Computed values

Within DFT (LDA), the (010) facet of ZnCd3S3Te [Cm, No. 8] (6.2 Å film) (remark: doubtful: it includes the strain energy of another functional's geometry) is found to have a surface energy of 0.44 J/m^2.
A neutral Pt vacancy in Ru3PtPd2Si3 [Pm] (36-atom cell, from the pure elements) was studied in r2SCAN+rVV10, where its energy of formation equals 1.68 eV.
Within PET-OMAD-S (machine-learned potential), SnIrSe4 [C2/m, No. 12] (remark: doubtful: it includes the strain energy of another functional's geometry) is found to have a formation energy of -0.34 eV/atom.
The (100) facet of Ga5InN6 [C2, No. 5] (14.6 Å film) was studied in PET-OMat-S+D3(BJ) (machine-learned potential), where its surface energy equals 2.01 J/m^2.